| Formula | Space group | System | Method | Remark | Result |
|---|---|---|---|---|---|
| β-Si$_{3}$N$_{4}$(0001) with surface densities of 6.0 nm⁻² for NH$_{2}$ and 6.0 nm⁻² for NH | - | band of the N-H stretch of weakly hydrogen-bonded NH bonded to two Si (one mode per cell) at the reacting site before the step N-H* + Ru(EtCp)(dmpd) → N-Ru(EtCp)* + Hdmpd (dmpd = 2,4-dimethylpentadienyl), 1.5 nm² per periodic cell | DFT-PBEsol | not checked against measurements | out-of-plane IR intensity per cell 19 km/mol |
| the reaction HCOOH* → HCOO* + H* on Ru(10-15) precovered with 1.2 dmpd per nm² | - | 1.69 nm² cell, dmpd: 2,4-dimethylpentadienyl | harmonic transition-state theory on rev-vdW-DF2 | this method missed its lab check on clean surfaces' barriers | lg(k$_{fwd}$/s⁻¹) at 200 °C 11.8; lg(k$_{fwd}$/s⁻¹) at 300 °C 12.2; lg(k$_{fwd}$/s⁻¹) at 400 °C 12.4; log10 of the reverse rate constant in s⁻¹ at 300 °C, per site at unit coverages 0.0 |
| Ga-Zn-O in the amorphous phase (Ga:Zn at. ratio 5:1) | - | O atom (bonded to 3 Ga; 3.68 Å from the defect) at an O vacancy (charge +2; the missing O was bonded to 3 Ga; nearest metals Ga at 2.6 Å, Ga at 2.7 Å, Ga at 2.8 Å, Ga at 3.0 Å and Ga at 3.4 Å) | DFT-r2SCAN | such values missed their lab check; a learned potential made the glass | ¹⁷O quadrupolar coupling constant C_Q -4.71 MHz; EFG tensor asymmetry 0.81 |
| aluminum nitride | #216 | fully relaxed (111)[1$\bar{1}$0] shear deformation | RPBE | not checked against measurements | engineering shear strain at peak shear stress 31.5 % |
| fluorinated wurtzite ZnO(10$\bar{1}$0) with 11.9 F per nm² | - | etch step *ZnF + *O + HF(g) + H2O(g) → *ZnF-F + *O-H + H2O(g), where F is shared with Zn and Zn (HF splitting its H-F bond over ZnF and O, with H2O as the proton's relay), initial-state d(Zn–O) = 1.88, 1.93, 1.99 Å, d(Zn–F) = 2.05 Å, 1.34 nm² surface cell | rev-vdW-DF2//r²SCAN+rVV10 | not checked against measurements; no saddle was found; the barrier from the intact adsorbed state is unknown; the surface is metastable, as it has a lower form | effective barrier (largest energy rise from an earlier to a later state along the pathway, including desorption) 0.92 eV |
| the reaction SiH2I2* → SiHI2* + H* on Ni-terminated δ-Ni2Si(100) (axes b < a < c) precovered with 13.4 Si per nm² | - | 1.05 nm² cell | rev-vdW-DF2 | this method missed its lab check on clean surfaces' barriers; the surface itself rearranges | activation energy from the adsorbed reactant 0.40 eV; reverse activation energy relative to the separately adsorbed products 1.84 eV; apparent activation barrier, referenced to the gas-phase reactant -0.23 eV |
| MoOCl$_{4}$ on CO/Mo(110) at a precoverage of 5.3 CO/nm² | - | slab cell with a surface area of 1.12 nm² | rev-vdW-DF2 | a pose with a barely broken bond is lower; an adsorbed state may be short-lived; it may split as it lands | minimum Mo(ads)-Mo(surf) bond distance 2.54 Å; nearest-neighbour Cl_ads–Mo_surf distance 2.58 Å; nearest-neighbour O_ads–Mo_surf distance 2.11 Å; longest intra-adsorbate Mo-Cl bond length 2.51 Å; intra-adsorbate Mo–O bond length 2.12 Å |
| amorphous In-Ga-Zn oxide (In:Ga:Zn = 4:1:1) | - | Zn atom (bonded to 4 O at 1.92 to 2.07 Å), defect-free, quenched sample 7 | r²SCAN with semicore states | such values missed their lab check; a learned potential made the glass | QCC C_Q for Zn-67 19.7 MHz |
| TiCl$_{4}$ on the Si/Ti-terminated (0001) surface of Ti$_{5}$Si$_{3}$ | - | - | detailed balance with unit sticking on RPBE//rev-vdW-DF2 | the same calculation in rev-vdW-DF2 missed its lab check on binding energies; the program warned about an electronic state | desorption rate constant at 200 °C, log10(k/s⁻¹) 3.1; desorption rate constant at 300 °C, log10(k/s⁻¹) 5.5; desorption rate constant at 400 °C, log10(k/s⁻¹) 7.1 |
| outward diffusion of H at the Cu(100) surface | - | the most weakly bound atom of an adsorbed layer of 15.4 H atoms/nm² (9 per cell), with the others left on the surface, from its most stable site 2.15 to 4.3 Å deep to that up to 2.15 Å deep, no tunneling | RPBE + harmonic transition-state theory on rescaled rev-vdW-DF2 geometries and vibrations | not checked against measurements; metastable, as a structure with another adatom moved lies lower; the saddle leads to a state with another adatom moved | rate constant at 200 °C expressed as log₁₀(k/s⁻¹) 10.2; rate constant at 300 °C expressed as log₁₀(k/s⁻¹) 10.7; rate constant at 400 °C expressed as log₁₀(k/s⁻¹) 11.0 |
| dicobalt silicide | #62 | random substitution of silicon by cobalt, defect site fraction 6.2/100 overall, 19% on Si sites, FM initial guess, static ions, mean over x, y and z, σ = σ_↑ + σ_↓ | PBEsol + Kubo-Greenwood | may be somewhat high, as the method gives the perfect crystal a resistivity too; spin mixing could raise it; unreliable and perhaps mostly an artifact, as the method gives even the perfect crystal a sizable resistivity; the host has few or slow carriers, so it may be off severalfold; functionals differ widely on it; any ferromagnetism of this host is weak, and may not be real | residual resistivity ρ$_{0}$ 96.9 μΩ·cm; concentration-normalised residual resistivity of the defects 16 μΩ cm per % of sites |
| amorphous SiO2 on monolayer MoS2 | - | S atom (bonded to 3 Mo at 2.38 to 2.40 Å; 2.2 Å from the defect's centre; 1.6 Å into the monolayer MoS2 from the interface) at an S vacancy with added 2 F (charge 0; 0.8 Å into the monolayer MoS2 from the interface) in a stack | HSE06 on HSE06+D3(BJ) geometries | one small model of the interface | q$_{IAO}$(S) in the ground state -0.13 e |